{"compound": "gaseous SiF2(OiPr)", "system": "name: difluoro(isopropoxo)silicon", "method": "G0W0@ωB97X-D3(BJ)//ωB97X-D3(BJ)", "remark": "not checked against measurements", "binding energy of occupied level 19 (counted from the highest, with levels of like energy grouped) [eV]": 20.4, "binding energy of occupied level 20 (counted from the highest, with levels of like energy grouped) [eV]": 20.4, "binding energy of occupied level 21 (counted from the highest, with levels of like energy grouped) [eV]": 23.0, "binding energy of occupied level 22 (counted from the highest, with levels of like energy grouped) [eV]": 25.3, "binding energy of occupied level 23 (counted from the highest, with levels of like energy grouped) [eV]": 31.7, "binding energy of occupied level 24 (counted from the highest, with levels of like energy grouped) [eV]": 37.3}
{"compound": "gaseous Mo(NtBu)(NMe2)", "system": "name: (tert-butylimido)(dimethylamido)molybdenum", "method": "G0W0@ωB97X-D3(BJ)//ωB97X-D3(BJ)", "remark": "not checked against measurements", "binding energy of occupied level 19 (counted from the highest, with levels of like energy grouped) [eV]": 15.3, "binding energy of occupied level 20 (counted from the highest, with levels of like energy grouped) [eV]": 15.4, "binding energy of occupied level 21 (counted from the highest, with levels of like energy grouped) [eV]": 15.8, "binding energy of occupied level 22 (counted from the highest, with levels of like energy grouped) [eV]": 17.4, "binding energy of occupied level 23 (counted from the highest, with levels of like energy grouped) [eV]": 19.9, "binding energy of occupied level 24 (counted from the highest, with levels of like energy grouped) [eV]": 22.1}
{"compound": "gaseous MoCpCl(CO)", "system": "name: carbonylchloro(cyclopentadienyl)molybdenum", "method": "G0W0@ωB97X-D3(BJ)//ωB97X-D3(BJ)", "remark": "not checked against measurements", "binding energy of occupied level 19 (counted from the highest, with levels of like energy grouped) [eV]": 23.5, "binding energy of occupied level 20 (counted from the highest, with levels of like energy grouped) [eV]": 27.8, "binding energy of occupied level 21 (counted from the highest, with levels of like energy grouped) [eV]": 34.0}
{"compound": "gaseous Ru(cod)", "system": "name: (1,5-cyclooctadiene)ruthenium", "method": "G0W0@ωB97X-D3(BJ)//ωB97X-D3(BJ)", "remark": "not checked against measurements", "binding energy of occupied level 19 (counted from the highest, with levels of like energy grouped) [eV]": 20.9, "binding energy of occupied level 20 (counted from the highest, with levels of like energy grouped) [eV]": 21.4, "binding energy of occupied level 21 (counted from the highest, with levels of like energy grouped) [eV]": 23.7, "binding energy of occupied level 22 (counted from the highest, with levels of like energy grouped) [eV]": 25.2}
{"compound": "gaseous WOCl4(NHMe2)", "system": "name: tetrachloro(dimethylamine)oxotungsten", "method": "G0W0@ωB97X-D3(BJ)//ωB97X-D3(BJ)", "remark": "not checked against measurements", "binding energy of occupied level 19 (counted from the highest, with levels of like energy grouped) [eV]": 23.8, "binding energy of occupied level 20 (counted from the highest, with levels of like energy grouped) [eV]": 24.7, "binding energy of occupied level 21 (counted from the highest, with levels of like energy grouped) [eV]": 25.3, "binding energy of occupied level 22 (counted from the highest, with levels of like energy grouped) [eV]": 29.3, "binding energy of occupied level 23 (counted from the highest, with levels of like energy grouped) [eV]": 29.4}
{"compound": "gaseous MoO2Cl2(SMe2)", "system": "name: dichloro(dimethyl sulfide)dioxomolybdenum", "method": "G0W0@ωB97X-D3(BJ)//ωB97X-D3(BJ)", "remark": "not checked against measurements", "binding energy of occupied level 19 (counted from the highest, with levels of like energy grouped) [eV]": 24.4, "binding energy of occupied level 20 (counted from the highest, with levels of like energy grouped) [eV]": 26.4, "binding energy of occupied level 21 (counted from the highest, with levels of like energy grouped) [eV]": 28.4}
{"compound": "gaseous AlCl(NEtMe)", "system": "name: chloro(ethylmethylamido)aluminium", "method": "G0W0@ωB97X-D3(BJ)//ωB97X-D3(BJ)", "remark": "not checked against measurements", "binding energy of occupied level 19 (counted from the highest, with levels of like energy grouped) [eV]": 24.5, "binding energy of occupied level 20 (counted from the highest, with levels of like energy grouped) [eV]": 27.6}
{"compound": "gaseous RhF2(NH2)", "system": "name: amidodifluororhodium", "method": "G0W0@ωB97X-D3(BJ)//ωB97X-D3(BJ)", "remark": "not checked against measurements; a ground state's spin is unsure", "binding energy of occupied level 19 (counted from the highest, with levels of like energy grouped) [eV]": 27.6, "binding energy of occupied level 20 (counted from the highest, with levels of like energy grouped) [eV]": 28.4, "binding energy of occupied level 21 (counted from the highest, with levels of like energy grouped) [eV]": 34.5}
{"compound": "gaseous MoCl4(thf)2", "system": "name: tetrachlorobis(tetrahydrofuran)molybdenum", "method": "G0W0@ωB97X-D3(BJ)//ωB97X-D3(BJ)", "remark": "not checked against measurements", "binding energy of occupied level 19 (counted from the highest, with levels of like energy grouped) [eV]": 13.0, "binding energy of occupied level 20 (counted from the highest, with levels of like energy grouped) [eV]": 13.1, "binding energy of occupied level 21 (counted from the highest, with levels of like energy grouped) [eV]": 13.4, "binding energy of occupied level 22 (counted from the highest, with levels of like energy grouped) [eV]": 13.5, "binding energy of occupied level 23 (counted from the highest, with levels of like energy grouped) [eV]": 13.9, "binding energy of occupied level 24 (counted from the highest, with levels of like energy grouped) [eV]": 14.6}
{"compound": "gaseous Ni(dmap)", "system": "name: (1-dimethylamino-2-propoxo)nickel", "method": "G0W0@ωB97X-D3(BJ)//ωB97X-D3(BJ)", "remark": "not checked against measurements", "binding energy of occupied level 19 (counted from the highest, with levels of like energy grouped) [eV]": 13.2, "binding energy of occupied level 20 (counted from the highest, with levels of like energy grouped) [eV]": 13.8, "binding energy of occupied level 21 (counted from the highest, with levels of like energy grouped) [eV]": 14.2, "binding energy of occupied level 22 (counted from the highest, with levels of like energy grouped) [eV]": 14.6, "binding energy of occupied level 23 (counted from the highest, with levels of like energy grouped) [eV]": 15.1, "binding energy of occupied level 24 (counted from the highest, with levels of like energy grouped) [eV]": 16.1}
{"compound": "gaseous NbCl4(NHtBu)", "system": "name: (tert-butylamido)tetrachloroniobium", "method": "G0W0@ωB97X-D3(BJ)//ωB97X-D3(BJ)", "remark": "not checked against measurements", "binding energy of occupied level 19 (counted from the highest, with levels of like energy grouped) [eV]": 17.1, "binding energy of occupied level 20 (counted from the highest, with levels of like energy grouped) [eV]": 19.4, "binding energy of occupied level 21 (counted from the highest, with levels of like energy grouped) [eV]": 23.1, "binding energy of occupied level 22 (counted from the highest, with levels of like energy grouped) [eV]": 24.3, "binding energy of occupied level 23 (counted from the highest, with levels of like energy grouped) [eV]": 24.9, "binding energy of occupied level 24 (counted from the highest, with levels of like energy grouped) [eV]": 25.0}
{"compound": "gaseous ZrCl4(NHMe2)", "system": "name: tetrachloro(dimethylamine)zirconium", "method": "G0W0@ωB97X-D3(BJ)//ωB97X-D3(BJ)", "remark": "not checked against measurements", "binding energy of occupied level 19 (counted from the highest, with levels of like energy grouped) [eV]": 38.5}
{"compound": "gaseous Cu(nacnac)(N2)", "system": "name: (N,N'-dimethyl-2,4-pentanediiminato)(dinitrogen)copper", "method": "G0W0@ωB97X-D3(BJ)//ωB97X-D3(BJ)", "remark": "not checked against measurements", "binding energy of occupied level 19 (counted from the highest, with levels of like energy grouped) [eV]": 15.9, "binding energy of occupied level 20 (counted from the highest, with levels of like energy grouped) [eV]": 16.2, "binding energy of occupied level 21 (counted from the highest, with levels of like energy grouped) [eV]": 16.7, "binding energy of occupied level 22 (counted from the highest, with levels of like energy grouped) [eV]": 16.8, "binding energy of occupied level 23 (counted from the highest, with levels of like energy grouped) [eV]": 18.0, "binding energy of occupied level 24 (counted from the highest, with levels of like energy grouped) [eV]": 20.0}